## Cs3Pr2ScSe6 (C2/m, #12)
r2SCAN+rVV10 results
average volume per atom: 32.8 Å³/atom

## Ca5In4Sb5 (P4nc, #104)
r2SCAN+rVV10 results
average volume per atom: 29.1 Å³/atom

## Pd5Te2 (C2/c)
r²SCAN results
average volume per atom: 18.2 Å³/atom

## KMo2O2F9 (P2/c, #13)
r2SCAN+rVV10 results
average volume per atom: 13.7 Å³/atom

## CsSnSb (P63mc)
r2SCAN+rVV10 results
average volume per atom: 40.7 Å³/atom

## Na3LiZr2O6 (C2/m)
r²SCAN results
average volume per atom: 11.9 Å³/atom

## Rh2Ga (P6_3/mmc, #194)
r²SCAN results
average volume per atom: 13.8 Å³/atom

## TiZn5 (Cmmm, #65)
r²SCAN results
average volume per atom: 14.4 Å³/atom

## Cs3Li2PuBr8 (P-3m1)
r2SCAN+U results
average volume per atom: 38.6 Å³/atom

## La3Ti4O12 (Amm2, #38)
r2SCAN+U results
average volume per atom: 12.4 Å³/atom

## RbMnInI4 (P2_1/m, #11)
r2SCAN+U+rVV10 results
average volume per atom: 41.3 Å³/atom

## NaPr3Ge4O13 (P-1, #2)
r²SCAN results
average volume per atom: 13.5 Å³/atom